Within rVV10, OsS2Br12 (C2/m) is found to have a ΔE$_f$ of -0.38 eV/atom. Within r²SCAN-L, Cd$_3$SnTe$_4$ (Pm$\bar{3}$m) is found to have a mean atomic volume of 29.1 Å3/atom. Within hybrid DFT (HSE06), FeAg2ZnO4 (P2/m) (spins parallel) is found to have a maximum atom-resolved spin moment of 2.038 Bohr magnetons. Within hybrid DFT (HSE06), CeFeGe$_2$ (Cmcm) is found to have a mean atomic volume of 17.6 Å3/atom. Within DFT (r2SCAN), Sn$_3$S (Pmm2) (biaxial ε$_∥$ = +2%, (001) plane) is found to have a maximum distance from Sn to its first-shell neighbors of 3.104 Å and an ε$_{zz}$ (z normal to the (001) plane) of -1.525 %. Cd$_2$Zn$_3$STe$_4$ (R3m) (strained +4.5% in shear between [1$\bar{1}$00] and [11$\bar{2}$0]) was studied in Stillinger-Weber (force field), where its strain energy equals 3.699 meV/atom and its shearing stress (τ) equals 0.947 GPa. Within DFT (PBEsol), moganite (SiO$_2$) (C2/c) (ε_[100] = +1.5%, uniaxial) is found to have a strain energy of 0.318 meV/atom and a stress along the uniaxial loading direction (positive for tension) of 0.981 GPa. Within DFT (r2SCAN), AgNi$_2$IO$_6$ (R3) (biaxial ε$_∥$ = +1%, (0001) plane) (remark: not the ground state) is found to have a mean atomic volume of 11.6 Å3/atom. Within DFT (PBEsol), Hf$_6$VSb$_2$ (P$\bar{6}$2m) is found to have a ΔE$_f$ of -0.36 eV/atom. Within DFT (r2SCAN), CdHg$_3$Mg$_4$S$_2$Se$_6$ (Cm) (ε_[010] = +1%, uniaxial) is found to have a mean atomic volume of 27.0 Å3/atom. BaMoH6 (R-3m) was studied in DFT (LDA) (remark: doubtful: it includes the strain energy of another functional's geometry), where its ΔE$_f$ equals 0.06 eV/atom. 3R-Ta$_2$CS$_2$ (biaxial ε$_∥$ = +3%, (0001) plane) was studied in HSE06+D3(BJ), where its theoretical band gap equals 0.00 eV. Within rVV10, C$_3$H$_9$ClSi (P2$_1$/m) (biaxial ε$_∥$ = +2%, (100) plane) (remark: doubtful) is found to have a direction-averaged hole mass m$_h$ (harmonic mean) of 2.041 m_0. Within DFT (PBEsol), Ba2HfZrF12 (C222) (+1.5% biaxial strain in the (100) plane) is found to have a mean atomic volume of 15.0 Å3/atom. CaLaCu$_2$Si$_4$ (Amm2) was studied in r²SCAN+rVV10, where its ΔE$_f$ equals -0.54 eV/atom. Within r²SCAN+D3(BJ), GeH$_3$BCl$_5$NSi (P2$_1$/m) (P = 2 GPa) is found to have a direction-averaged hole mass m$_h$ (harmonic mean) of 2.130 m_0.